amorphous InGaZnO4 (cooled at 270 K/ps), Zn atom (neighbours O at 1.93, 2.10 and 2.13 Å; H at 1.62 Å; nearest metal Zn at 2.87 Å; 1.62 Å from the defect) at an O vacancy holding two H (charge +2; as one H on metal and a hydroxyl; the missing O was bonded to 3 Zn; nearest metals Zn at 1.8 Å, Zn at 2.2 Å, Zn at 2.5 Å, Zn at 3.2 Å and In at 3.7 Å) / r2SCAN ΔSCF (remark: not checked against measurements; a learned potential made the glass; without the cell's charged background, about 0.2 eV higher per unit of positive charge) / core-electron binding energy shift ΔCEBE of Zn 2p from the Zn mean in the defect-free film: 0.82 eV
amorphous Ga-Zn mixed oxide with a molar Ga-to-Zn ratio of 1:5, metal with a share of the trapped electrons at an O vacancy holding one H (charge -1; with two electrons trapped on metals) / HSE06 ΔSCF on r2SCAN geometries (remark: not checked against measurements; a learned potential made the glass; without the cell's charged background, about 0.2 eV higher per unit of positive charge; some sites may ionize in a larger cell; most sites are probably less stable than at charge +1) / avg. ΔBE(Zn 2p) (9 Zn sites, vs. mean Zn BE of the defect-free film): -0.11 eV / lower end of the range of Zn 2p binding-energy shifts ΔEb at 9 Zn sites (zero at the Zn mean of the film without defects): -0.70 eV / Zn 2p BE shift vs. the defect-free film's Zn mean (highest of 9 sites occupied by Zn): 0.54 eV
amorphous In-Zn mixed oxide with a molar In-to-Zn ratio of 1:3, Zn atom (with a share of the trapped electrons; neighbours O at 2.01, 2.05 and 2.05 Å; nearest metal Zn at 2.45 Å; 4.82 Å from the defect) at interstitial H (charge -1; as a hydroxyl; nearest metals Zn at 2.3 Å, Zn at 2.5 Å, Zn at 2.6 Å, In at 2.7 Å and Zn at 3.0 Å) / HSE06 ΔSCF on r2SCAN geometries (remark: not checked against measurements; a learned potential made the glass; it may ionize in a larger cell; metals trap two of the electrons, and in HSE06 such forms are almost never as stable as charge +1; without the cell's charged background, about 0.2 eV higher per unit of positive charge) / core-electron binding energy shift ΔCEBE of Zn 2p from the Zn mean in the defect-free film: -0.61 eV
non-crystalline In–Ga–Zn oxide with [In]:[Ga]:[Zn] = 1:1:4, Zn atom (neighbours O at 1.92, 1.96 and 1.98 Å; H at 1.74 Å; nearest metal Zn at 2.80 Å; 1.74 Å from the defect) at an O vacancy holding one H (charge +1; as H on metal; the missing O was bonded to 4 Zn; nearest metals Zn at 2.0 Å, Zn at 2.0 Å, Zn at 2.0 Å, Zn at 3.0 Å and Zn at 3.4 Å) / LAK ΔSCF on r2SCAN geometries (remark: not checked against measurements; a learned potential made the glass; without the cell's charged background, about 0.2 eV higher per unit of positive charge) / core-electron binding energy shift ΔCEBE of Zn 2p from the Zn mean in the defect-free film: 0.26 eV